Computed values

HSE06 (partly with r2SCAN force constants) + T-matrix and Boltzmann transport predicts that Ge on C's site in 4H-SiC (space group P63mc) (4H polytype, hexagonal (h) C site, charge +2, 2 unpaired electrons, no free-carrier scattering, 1e20 defects/cm³) (remark: the same calculation in r2SCAN missed its lab check on dopants that give free carriers; leaves out scattering by the defect's spin or reorientation; rough, as its electronic state depends on the k-points; the force constants are rough) has a ⟨τph-def⁻¹⟩ at 2 THz (mass difference only) of 0.38 ns⁻¹, a ⟨τph-def⁻¹⟩ at 3 THz (mass difference only) of 2.4 ns⁻¹, a ⟨τph-def⁻¹⟩ at 4 THz (mass difference only) of 11 ns⁻¹, a ⟨τph-def⁻¹⟩ at 6 THz (mass difference only) of 180 ns⁻¹, a ⟨τph-def⁻¹⟩ at 8 THz (mass difference only) of 110 ns⁻¹ and a ⟨τph-def⁻¹⟩ at 12 THz (mass difference only) of 61 ns⁻¹.
PBEsol (partly with r2SCAN force constants) + T-matrix and Boltzmann transport gives barium on a lattice site in diamond (C) (defect conc. 1E20/cm³, charge 0) (remark: the same calculation in r2SCAN missed its lab check; from a small supercell, whose images affect the defect strongly) a ⟨τph-def⁻¹⟩ at 4 THz (mass difference only) of 11 ns⁻¹, a ⟨τph-def⁻¹⟩ at 6 THz (mass difference only) of 340 ns⁻¹, a ⟨τph-def⁻¹⟩ at 8 THz (mass difference only) of 530 ns⁻¹, a ⟨τph-def⁻¹⟩ at 12 THz (mass difference only) of 86 ns⁻¹, a ⟨τph-def⁻¹⟩ at 16 THz (mass difference only) of 57 ns⁻¹ and a ⟨τph-def⁻¹⟩ at 24 THz (mass difference only) of 80 ns⁻¹.